First-principles data

At the PBEsol level, a Ge dopant on a Ga site in monoclinic Ga1 O2 Tl1 [C2/m] (sublattice concentration 1/6) shows a calculated widest gap in the density of states around EF of 0.859 eV and a calculated energy of the lowest unoccupied state relative to the highest occupied state of 0.000 eV.